Calculated properties

monoclinic (P21/c) Hf0.5Zr0.5O2 with Ba on 3.12% of the cation sites and compensating vacancies on 1.56% of the O sites, clamped to the polar phase's (111) plane at +1% biaxial strain, in its own lowest orientation, one quasi-random Zr16Hf15BaO63 cell; HSE06 on r2SCAN+rVV10 geometries (remark: not checked against measurements); energy relative to the polar Pca21 film: 32.9 meV per formula unit
rutile GeO$_{2}$ (P42/mnm) with Zr at 6.25% of the Ge positions and a dopant density of 2.2 × 10²¹ /cm³, periodically doped with neutral impurities, r2SCAN cell parameters from before doping, excluding SOC; TASK on r2SCAN geometries (remark: not checked against measurements); shift of the valence band edge on doping (aligned at the host's cores): -0.026 eV; spectral weight kept by the valence band edge: 98 %; share of the valence band edge on Zr: 0.1 %; shift of the conduction band edge on doping (aligned at the host's cores): 0.314 eV; spectral weight kept by the conduction band edge: 88 %; share of the conduction band edge on Zr: 0.6 %
HfO$_{2}$(001) (monoclinic, fluorinated, bridging F: 7.6 nm⁻²), surface Hf atom (bonded to 4 O and 2 F, and to Cl of the adsorbate; 1.0 Å below the adsorbate-free surface's top heavy atom) beside intact adsorbed ZrCl4, adsorbate coverage of 0.95 per nm²; HSE06 ΔSCF on r2SCAN+rVV10 geometries (remark: its lab check passed, but had no case like this; one of several forms of this termination; the surface is metastable, as it has a lower form; less sure for a transition metal in a compound); core-level Hf 4f7/2 binding-energy shift (relative to the substrate's own line): 0.06 eV
the reaction Al(N(CH3)2)(dmap)* → Al(dmap)* + N(CH3)2* on Al/Cu-terminated η2-CuAl(001) (axes b < c < a), dmap: 1-dimethylamino-2-propoxide; optB88-vdW//rev-vdW-DF2 (remark: the same calculation in rev-vdW-DF2 missed its lab check); activation barrier from the adsorbed reactant: 1.20 eV
adsorbed N$_{2}$ on bare Ni(111), coverage 1.20 × 10¹⁴ cm⁻², molecular state; r2SCAN+rVV10 (remark: this method missed its lab check); adsorption energy (negative if bound): -0.57 eV
zinc-blende GaAs [F-43m], Ca migration by the interstitial mechanism, path: the lowest for long-range travel, charge +2; HSE (remark: the same calculation in r2SCAN missed its lab check); lowest principal value of the saddle's elastic dipole less the ground state's orientation average (positive if it expands the crystal): -5.9 eV; middle principal value of the saddle's elastic dipole less the ground state's orientation average (positive if it expands the crystal): 7.9 eV; highest principal value of the saddle's elastic dipole less the ground state's orientation average (positive if it expands the crystal): 7.9 eV
Be-doped GaAlAs$_{2}$ (P-4m2, 6.25% of Al sites substituted, 6.8×10²⁰ cm⁻³), long-range-ordered alloy, regularly spaced neutral dopants, constrained to the pristine r2SCAN cell, no SO coupling; HSE06 on r2SCAN geometries (remark: this method missed its lab check); theoretical change in the band gap on doping (between the host-like band edges): -0.064 eV
amorphous InGaZnO_x (In/Ga/Zn molar ratio 4/2/3), O atom (bonded to 2 In, 1 Ga and 1 Zn; 2.94 Å from the defect) at an O vacancy holding one H (charge -1; as H on metal; the missing O was bonded to 1 In, 1 Ga and 1 Zn; nearest metals Ga at 1.8 Å, Zn at 2.5 Å, In at 2.6 Å, Zn at 3.0 Å and In at 3.5 Å); r²SCAN (remark: such values missed their lab check; a learned potential made the glass; it may ionize in a larger cell; metals trap two of the electrons, and in HSE06 such forms are almost never as stable as charge +1; the sign means little, as η is near 1); quadrupole coupling C_Q of ¹⁷O: -1.99 MHz; field-gradient asymmetry η: 0.97
α-cristobalite SiO2(101) with 4.9 single silanols per nm², band of the bend of OH bonded to Hf and Si (one mode per cell) at the reacting site after the step O-HfBr3* + H2S → O-HfBr2(SH)* + HBr (earlier: HfBr4 binds at O-H and loses Br as HBr), 1.6 nm² cell; GGA-PBEsol (remark: such values missed their lab check in r2SCAN+rVV10; the product may have lower forms); harmonic wavenumber: 1093 cm-1
AlN(10$\bar{1}$0) passivated with one OH group on every outermost Al and one H atom on every outermost N, band of the bend of OH bonded to Al (mixed with the Al-O stretch of OH bonded to Al; 3 modes per cell) at the reacting site before the step O-H* + SiMe3(NMe2) → O-SiMe3* + HNMe2, 0.9 nm² supercell; r2SCAN+rVV10 (remark: not checked against measurements); infrared intensity (per cell, field normal to the surface): 23 km/mol
H$_{2}$S-covered zinc-blende ZnS(110) (one molecule per topmost Zn, degree of dissociation into SH and H equal to 1/3), band of the rock of SH2 bonded to Zn (mixed with the wag of SH2 bonded to Zn; the lower in wavenumber of 2 such; 2 modes per cell) at the reacting site before the step S-H* + HfCl4 → S-HfCl3* + HCl, 1.2 nm² supercell; rev-vdW-DF2 (remark: not checked against measurements); infrared intensity (per cell, field normal to the surface): 2.6 km/mol
HfO$_{4}$Si [I4$_{1}$/amd], F–F defect pair (FO–FO), charge +1, spin 1/2, about C2 symmetry, nucleus: O with 1 Si at 1.63 Å and 2 Hf at 2.13 to 2.31 Å, 3.22 Å from the atom with the most spin, mean of 2 alike; r2SCAN on HSE06 geometries (remark: this charge is never the stable one; in a test radical the isotropic part was over 25% off the all-electron value); isotropic ¹⁷O hyperfine coupling a: -6.08 MHz; axial ¹⁷O hyperfine coupling b (A∥ = a + 2b): -1.43 MHz
reaction Co(Cp)* + H* → Co* + CpH* on Co/Si-terminated CoSi2(110); harmonic transition-state theory on RPBE//rev-vdW-DF2 (remark: the saddle is only one stage's, and another may be higher; DFT didn't follow the whole path); log10 of the forward rate constant in s⁻¹ (200 °C, per site at unit coverages): 6.0; log10 of the forward rate constant in s⁻¹ (300 °C, per site at unit coverages): 7.5; log10 of the forward rate constant in s⁻¹ (400 °C, per site at unit coverages): 8.5; log10 of the backward rate constant in s⁻¹ (300 °C, per site at unit coverages): 1.7
zinc-blende InP [F-43m], Fe on In's site, charge -1, spin 2, about D2d symmetry, nucleus: P with 4 In at 2.56 to 2.57 Å, 6.42 Å from the atom with the most spin, mean of 8 alike; DD-PBE0 on HSE06 geometries; net spin on the atom (in its Voronoi cell): 0.007 electrons
a free-standing (111) film of 5 cation layers cut from cubic (fluorite, Fm-3m) CeO2, at -2% biaxial strain, bare; one-shot HSE06 on r2SCAN+rVV10 orbitals and geometries (remark: not checked against measurements; the k-mesh can miss a band edge); ionisation energy (mean of both faces): 7.39 eV
B3 AlAs, O atom occupying an As lattice site (OAs), charge -1, Cs symmetry, local vibrational mode: the 6th highest of 8, in a phonon gap; r²SCAN (remark: its lab check passed, but had no case like this); isotope shift of the harmonic wavenumber (¹⁸O in place of ¹⁶O at the defect's O): -6.8 cm-1
Al$_{3}$Ru$_{2}$ [I4/mmm]; PBEsol + non-self-consistent spin-orbit coupling on rescaled r2SCAN geometries (remark: not checked against measurements); bulk ballistic conductance per area at 300 K (along [110]): 0.510 ×10¹⁵ S/m²
dimerized Si(100)-(2×1), θ(H) = 1 ML, one H on every dimer atom, reaction Si-H* + Sb(NMe2)3 → Si-Sb(NMe2)2* + HNMe2 (ligand exchange on a hydrogen-ended surface), surface cell area 1.18 nm²; HSE06-D3(BJ)//r2SCAN+rVV10 (remark: not checked against measurements; includes a rearrangement after desorption); desorption energy of the gaseous product: -0.21 eV
amorphous In-Zn mixed oxide with a molar In-to-Zn ratio of 1:1, Zn atom (bonded to 4 O; 3.73 Å from the defect) at an O vacancy (charge 0; the missing O was bonded to 1 In and 2 Zn; nearest metals Zn at 1.4 Å, Zn at 1.7 Å, In at 1.9 Å, Zn at 3.4 Å and Zn at 3.5 Å); r²SCAN (remark: such values missed their lab check; a learned potential made the glass); quadrupole coupling C_Q of ⁶⁷Zn: 22.9 MHz; field-gradient asymmetry η: 0.64
atomic O adsorbed on Mo(321) precovered with 3.6 N(CH3)2 per nm², 1.11 nm² cell; rev-vdW-DF2 (remark: this method missed its lab check on clean surfaces); formation energy (against H2O(g) and H2(g)): -1.75 eV; change in adsorption energy from the clean surface (positive if weaker): 0.07 eV
gaseous AsCl2(OEt), name: dichloro(ethoxy)arsine; G0W0@ωB97X-D3(BJ)//ωB97X-D3(BJ); binding energy of occupied level 13 (counted from the highest, with levels of like energy grouped): 16.7 eV; binding energy of occupied level 14 (counted from the highest, with levels of like energy grouped): 19.5 eV
an O vacancy with added N near the interface of amorphous Al2O3 on ZnO(11-20), 0.5 Å into the amorphous Al2O3 from interface 1; r²SCAN (remark: one site in one model; a lower structure may be missing; not checked against measurements); binding energy (positive if bound) relative to a free N atom (Fermi level at the CBM of ZnO): 3.48 eV
a free-standing (100) film of 6 cation layers cut from antipolar orthorhombic (Pbca) Hf0.5Zr0.5O2, indexed on a 10.0 × 5.2 × 5.1 Å cell, Hf and Zr in alternate planes, with 2 NH3 taken up on each face per 27 Å² cell; HSE06 on r2SCAN+rVV10 geometries (remark: not checked against measurements; sensitive to the arrangement of H; the k-mesh can miss a band edge); electron affinity (from the bulk band edge, mean of both faces): -0.32 eV
Al$_{3}$As$_{4}$In [P$\bar{4}$3m], Rh atom occupying an In lattice site (RhIn), chemically ordered alloy; DD-RSH-CAM; emission width at 300 K (electron capture at charge 0): 0.28 eV
amorphous In-Ga mixed oxide with a molar In-to-Ga ratio of 1:1, Ga atom (bonded to 6 O; 3.33 Å from the defect) at interstitial H (charge +1; as a hydroxyl; nearest metals Ga at 2.4 Å, In at 2.6 Å, In at 2.6 Å, In at 2.7 Å and In at 2.9 Å); r²SCAN (remark: not checked against measurements; a learned potential made the glass; without the cell's charged background, about 0.2 eV higher per unit of positive charge; with the core hole its sign may differ); initial-state Ga 1s binding-energy shift (relative to its element's mean in the defect-free film): -0.30 eV; initial-state Ga 1s binding-energy shift (relative to the same atom without the defect): 0.16 eV
subsurface interstitial C under the Al-terminated NiAl(100) surface, 1.5 C atoms/nm², most stable site up to 2.15 Å deep; BEEF-vdW on rescaled rev-vdW-DF2 geometries (remark: the same calculation in rev-vdW-DF2 missed its lab check on pure metals; a host atom moved far off its site; metastable, as a structure with a displaced host atom lies lower); energy relative to C on the surface: 2.18 eV
adsorbed SiH$_{3}$CH$_{3}$ → adsorbed SiH$_{2}$CH$_{3}$ + adsorbed H on Ni/Si-terminated NiSi(111) bearing 1.3 iPr-amd ligands per nm², 1.54 nm² cell, iPr-amd: N,N'-diisopropylacetamidinate; rev-vdW-DF2 (remark: this method missed its lab check on clean surfaces' barriers; only an estimate, as no saddle converged; the clean surface's cell may differ in width); energy of the transition state less that on the clean surface, both relative to the gas: -0.02 eV
O$_{4}$SiZr [I4$_{1}$/amd], Mo atom occupying a Si lattice site (MoSi); HSE; distance from the Mo atom to its nearest neighbour, O (charge +2): 1.73 Å; displacement of the Mo atom from the lattice site (charge +2): 0.00 Å; distance from the Mo atom to its nearest neighbour, O (charge +1): 1.78 Å; displacement of the Mo atom from the lattice site (charge +1): 0.00 Å; distance from the Mo atom to its nearest neighbour, O (charge 0): 1.84 Å; displacement of the Mo atom from the lattice site (charge 0): 0.00 Å
the reaction Al(CH3CH(CH2)CH3)2(Cp)* → Al(CH3CH(CH2)CH3)2* + (Cp)* on Al/Co-terminated CoAl(110); harmonic transition-state theory on r2SCAN+rVV10//rev-vdW-DF2 (remark: the same calculation in rev-vdW-DF2 missed its lab check on barriers; an adsorbate's ring lies on the surface, and has nearly left its metal; the energy of spin polarization is rev-vdW-DF2's; the barrier may be too low, as DFT didn't follow the whole path; the slab's lower magnetic state isn't used); log10 of the forward rate constant in s⁻¹ (200 °C): 5.3; log10 of the forward rate constant in s⁻¹ (300 °C): 6.8; log10 of the forward rate constant in s⁻¹ (400 °C): 7.9
(2×1)-reconstructed Ge(100) with one Cl on every dimer atom after Cl→F exchange of 6.3 per nm², reaction Cl(surface) + HF(g) → F(surface) + HCl(g), surface unit cell of 1.28 nm²; HSE06//r2SCAN+rVV10 (remark: r2SCAN+rVV10 missed its lab check on metals); mean reaction energy (from zero up to this coverage): 0.34 eV; mean reaction energy (from 4.7 per nm² up to this coverage): 0.35 eV
the aqueous cleavage of the Si-N bond of Si(OH)3-NHSiH3 (a cluster model of silicon nitride) by water, 1 further explicit water, in pure water, associative path; LC-ωPBE-D3(BJ)/SMD//B3LYP-D4 (remark: this method missed its lab check; in ωB97M-V/SMD it lies below a neighboring minimum, so is no barrier from that side); Gibbs energy of the second transition state relative to the separated reactants (Si-N breaks, 25 °C): 31.3 kJ/mol
monoclinic ZrO$_{2}$(010) slab contacted on both sides by TiN(001), with a surplus of 5.5 O atoms nm⁻², O atom (bonded to 3 Zr at 2.09 to 2.11 Å; 2.8 Å from the defect's centre; 4.7 Å into the monoclinic ZrO2(010) from the electrode's outer plane) at interstitial O (4.3 Å into the monoclinic ZrO2(010) from the electrode's outer plane) in a stack; PBEsol ΔSCF on r2SCAN geometries (remark: atoms' shifts narrowly missed their lab check; one small model of the interface; includes a wider rearrangement of the stack; the shift's zero is unsure by a few tenths of an eV); core-level O 1s binding-energy shift (relative to the mean line 3 to 5.5 Å from the metal in the monoclinic ZrO2(010) without the defect): -0.26 eV; initial-state part of the O 1s shift (relative to the mean line 3 to 5.5 Å from the metal in the monoclinic ZrO2(010) without the defect): -0.30 eV; final-state (screening) part of the O 1s shift (relative to the mean line 3 to 5.5 Å from the metal in the monoclinic ZrO2(010) without the defect): 0.04 eV